Calculated properties

Calculations on interstitial oxygen near the interface of amorphous Al2O3 on (-201) β-Ga2O3 (0.7 Å into the β-Ga2O3 from interface 1, bonded to 3 Ga at charge +1, bonded to 3 Ga at charge -2) with HSE06 hybrid DFT (remark: one site in one model; its depth differs with its charge) yield a total spin magnetic moment (q = -2) of 0.00 μB, a d_min of the O atom (bond to Ga, q = -2) of 1.924 angstrom and a net atomic charge on the O atom from IAO population analysis, charge state -2 of -0.81 e.
With HSE06 hybrid DFT, we obtain for interstitial Cu near the interface of HfO2/SiO2 on Si(001) (model 2) (2.4 Å into the amorphous SiO2 from interface 3, the second interface of SiO2 with HfO2, bonded to 2 O at charge +1) (remark: one site in one model) a total spin magnetic moment (q = +1) of 0.00 μB, a d_min of the Cu atom (bond to O, q = +1) of 1.952 angstrom and a net atomic charge on the Cu atom from IAO population analysis, charge state +1 of 0.75 e.
With r2SCAN+rVV10, we obtain for one He atom on free-standing graphene with a 16-atom hole (four rings, fused as in pyrene) whose 10 rim atoms each carry one F (at the physisorption minimum) (remark: the spin state depends on the k-mesh) a net spin magnetisation of 0.12 μB.
Calculations on a regular Si-Si bond with added H and OH near the interface of Si4O5N2 on Si(001) (0.1 Å into the amorphous Si4O5N2 from interface 2) with HSE06 hybrid DFT (remark: one site in one model; its depth differs with its charge) yield a total spin magnetic moment (q = +1) of 1 μB and a maximum Hirshfeld spin moment on a single atom (Si), charge state +1 of 0.47 μB.